With r²SCAN+rVV10, we obtain for cubic TiRu(110) on wurtz-stannite Cu₂MgSiSe₄(010) (remark: this method failed a lab check: work of separation) a work of separation of 1.99 J/m².
With r²SCAN+rVV10 with HSE06 band edges, we obtain for 1L-Mo₀.₂₅W₀.₇₅Te₂/1L-ZrS₂ (remark: unreliable, as it has next to no gap) an electron barrier from the lower sheet into the upper of 1.18 eV.
With r²SCAN+rVV10 with HSE06 band edges, we obtain for hexagonal WSe₂(0001) deposited on cubic InP(111)A, lattice match 3 a valence offset (film less substrate) of -0.280 eV and a conduction offset (film less substrate) of -0.246 eV.
With r²SCAN, we obtain for perovskite EuTiO₃ [Pm3̄m] an energy of formation of -3.45 eV per atom.
Calculations on cubic C(111) deposited on hexagonal ZnS(0001)A [4H polytype] with r²SCAN+rVV10 with HSE06 band edges yield a conduction offset (film less substrate) of 1.23 eV.
Calculations on Ta5Sb4 [I4/m] with r²SCAN yield a shear modulus of 59 GPa and a Young's modulus of 150 GPa.
With r²SCAN+rVV10, we obtain for Fm-3m BaF2(111) on Fd-3m Si(111) a shortest distance across of 1.74 Å.
With r²SCAN+rVV10 with HSE06 band edges, we obtain for rhombohedral CaPdF₆(011̄2) deposited on rhombohedral Al₄C₃(0001) a valence offset (film less substrate) of -2.94 eV and a conduction offset (film less substrate) of -0.648 eV.